| crystal | case | functional | remark | result |
|---|---|---|---|---|
| boron-doped wurtzite GaN (4.17% of cation sites) | (0001) film, equibiaxial strain +3%, one SQS realization, cell contents Ga₄₆B₂N₄₈ | r²SCAN+rVV10 | - | mean Born effective charge of Ga (perpendicular to c) 2.67 e; mean Born effective charge of Ga (along c) 2.79 e; mean Born effective charge of B (perpendicular to c) 2.47 e; mean Born effective charge of B (along c) 2.35 e; mean Born effective charge of N (perpendicular to c) -2.66 e; mean Born effective charge of N (along c) -2.77 e |
| zinc- and titanium-codoped wurtzite GaN, with 8.33% and 8.33% of cation sites occupied, respectively | (0001) film, equibiaxial strain +2%, one SQS realization, cell contents Ga₄₀Zn₄Ti₄N₄₈ | r²SCAN+rVV10 | - | mean Born effective charge of Ga (perpendicular to c) 2.71 e; mean Born effective charge of Ga (along c) 2.84 e; mean Born effective charge of Zn (perpendicular to c) 1.95 e; mean Born effective charge of Zn (along c) 2.17 e; mean Born effective charge of Ti (perpendicular to c) 3.44 e; mean Born effective charge of Ti (along c) 4.16 e |
| zinc- and silicon-codoped wurtzite GaN, with 16.7% and 16.7% of cation sites occupied, respectively | (0001) film, equibiaxial strain -2%, one SQS realization, cell contents Ga₃₂Zn₈Si₈N₄₈ | r²SCAN+rVV10 | - | mean Born effective charge of Ga (perpendicular to c) 2.64 e; mean Born effective charge of Ga (along c) 2.79 e; mean Born effective charge of Zn (perpendicular to c) 1.82 e; mean Born effective charge of Zn (along c) 1.99 e; mean Born effective charge of Si (perpendicular to c) 3.17 e; mean Born effective charge of Si (along c) 3.30 e |
| gadolinium-doped wurtzite GaN (8.33% of cation sites) | (0001) film, equibiaxial strain +2%, one SQS realization, cell contents Ga₄₄Gd₄N₄₈ | r²SCAN+rVV10 | - | mean Born effective charge of Ga (perpendicular to c) 2.69 e; mean Born effective charge of Ga (along c) 2.79 e; mean Born effective charge of Gd (perpendicular to c) 3.14 e; mean Born effective charge of Gd (along c) 3.58 e; mean Born effective charge of N (perpendicular to c) -2.73 e; mean Born effective charge of N (along c) -2.86 e |
| Pca2₁ Hf₀.₅Zr₀.₅O₂ with 12.5% Ga on cation sites, compensated by vacancies on 3.12% of O sites | (111) film, equibiaxial strain +2%, one SQS realization, cell contents Hf₁₄Zr₁₄Ga₄O₆₂ | r²SCAN+rVV10 | the polar phase is strongly distorted | mean Born effective charge of Ga 3.41 e; mean Born effective charge of Hf 5.15 e; mean Born effective charge of Zr 5.24 e; mean Born effective charge of O -2.57 e |
| calcium- and tantalum-codoped wurtzite GaN, with 4.17% and 2.08% of cation sites occupied, respectively | relaxed lattice parameters and positions (zero stress), one Ga₄₅Ca₂TaN₄₈ SQS, no configurational averaging | r²SCAN+rVV10 | - | mean Born effective charge of Ga (perpendicular to c) 2.66 e; mean Born effective charge of Ga (along c) 2.78 e; mean Born effective charge of Ca (perpendicular to c) 2.16 e; mean Born effective charge of Ca (along c) 2.28 e; mean Born effective charge of Ta (perpendicular to c) 3.64 e; mean Born effective charge of Ta (along c) 4.32 e |
| neodymium-doped wurtzite GaN (8.33% of cation sites) | relaxed lattice parameters and positions (zero stress), one Ga₄₄Nd₄N₄₈ SQS, no configurational averaging | r²SCAN+rVV10 | - | mean Born effective charge of Ga (perpendicular to c) 2.67 e; mean Born effective charge of Ga (along c) 2.79 e; mean Born effective charge of Nd (perpendicular to c) 3.45 e; mean Born effective charge of Nd (along c) 3.68 e; mean Born effective charge of N (perpendicular to c) -2.73 e; mean Born effective charge of N (along c) -2.86 e |
| Pca2₁ HfO₂ with 18.8% Ga on cation sites, compensated by vacancies on 4.69% of O sites | relaxed lattice parameters and positions (zero stress), one Hf₂₆Ga₆O₆₁ SQS, no configurational averaging | r²SCAN+rVV10 | - | mean Born effective charge of Ga 3.38 e; mean Born effective charge of Hf 5.10 e; mean Born effective charge of O -2.50 e |
| lanthanum-doped wurtzite Ga₀.₇₅Sc₀.₂₅N (4.17% of cation sites) | relaxed lattice parameters and positions (zero stress), one Ga₃₄Sc₁₂La₂N₄₈ SQS, no configurational averaging | r²SCAN+rVV10 | - | mean Born effective charge of Ga (perpendicular to c) 2.70 e; mean Born effective charge of Ga (along c) 2.78 e; mean Born effective charge of Sc (perpendicular to c) 3.07 e; mean Born effective charge of Sc (along c) 3.34 e; mean Born effective charge of La (perpendicular to c) 3.89 e; mean Born effective charge of La (along c) 4.08 e |
| gallium-doped wurtzite Al₀.₇₅Sc₀.₂₅N (50% of cation sites) | relaxed lattice parameters and positions (zero stress), one Ga₂₄Sc₁₂Al₁₂N₄₈ SQS, no configurational averaging | r²SCAN+rVV10 | - | mean Born effective charge of Ga (perpendicular to c) 2.67 e; mean Born effective charge of Ga (along c) 2.78 e; mean Born effective charge of Al (perpendicular to c) 2.63 e; mean Born effective charge of Al (along c) 2.73 e; mean Born effective charge of Sc (perpendicular to c) 3.02 e; mean Born effective charge of Sc (along c) 3.28 e |
| Pca2₁ Hf₀.₅Zr₀.₅O₂ with 6.25% Ga on cation sites, compensated by vacancies on 1.56% of O sites | relaxed lattice parameters and positions (zero stress), one Hf₁₅Zr₁₅Ga₂O₆₃ SQS, no configurational averaging | r²SCAN+rVV10 | - | mean Born effective charge of Ga 3.49 e; mean Born effective charge of Hf 5.21 e; mean Born effective charge of Zr 5.30 e; mean Born effective charge of O -2.61 e |
| magnesium- and hafnium-codoped wurtzite GaN, with 25% and 25% of cation sites occupied, respectively | relaxed lattice parameters and positions (zero stress), one Ga₂₄Mg₁₂Hf₁₂N₄₈ SQS, no configurational averaging | r²SCAN+rVV10 | - | mean Born effective charge of Ga (perpendicular to c) 2.72 e; mean Born effective charge of Ga (along c) 2.82 e; mean Born effective charge of Mg (perpendicular to c) 1.91 e; mean Born effective charge of Mg (along c) 2.03 e; mean Born effective charge of Hf (perpendicular to c) 3.49 e; mean Born effective charge of Hf (along c) 4.00 e |
| tetragonal (P42/nmc) Hf0.5Zr0.5O2 with Ga on 6.25% of the cation sites and compensating vacancies on 1.56% of the O sites | clamped to the polar phase's (001) plane at 0% biaxial strain, in its own lowest orientation, one quasi-random Hf15Zr15Ga2O63 cell | r²SCAN+rVV10 | the tetragonal cell is distorted, and is tetragonal only on average | mean Born effective charge of Ga 3.31 e; mean Born effective charge of Hf 5.20 e; mean Born effective charge of Zr 5.33 e; mean Born effective charge of O -2.61 e |
| zinc- and hafnium-codoped wurtzite GaN, with 8.33% and 8.33% of cation sites occupied, respectively | (0001) film, equibiaxial strain 0%, one SQS realization, cell contents Ga₄₀Zn₄Hf₄N₄₈ | r²SCAN+rVV10 | - | mean Born effective charge of Ga (perpendicular to c) 2.67 e; mean Born effective charge of Ga (along c) 2.80 e; mean Born effective charge of Zn (perpendicular to c) 1.92 e; mean Born effective charge of Zn (along c) 2.09 e; mean Born effective charge of Hf (perpendicular to c) 3.49 e; mean Born effective charge of Hf (along c) 4.16 e |
| wurtzite GaN with Zn on 8.33% of the cation sites and Ti on 8.33% of the cation sites | stress-free, one quasi-random Ga40Zn4Ti4N48 cell | r²SCAN+rVV10 | - | mean Born effective charge of Ga (perpendicular to c) 2.69 e; mean Born effective charge of Ga (along c) 2.82 e; mean Born effective charge of Zn (perpendicular to c) 1.89 e; mean Born effective charge of Zn (along c) 2.14 e; mean Born effective charge of Ti (perpendicular to c) 3.47 e; mean Born effective charge of Ti (along c) 4.05 e |
| HfO₂:(Ga,Ta) in the polar Pca2₁ phase, on 12.5% and 12.5% of cation sites respectively | relaxed lattice parameters and positions (zero stress), one Hf₂₄Ga₄Ta₄O₆₄ SQS, no configurational averaging | r²SCAN+rVV10 | - | mean Born effective charge of Ga 3.59 e; mean Born effective charge of Hf 5.22 e; mean Born effective charge of Ta 6.15 e; mean Born effective charge of O -2.57 e |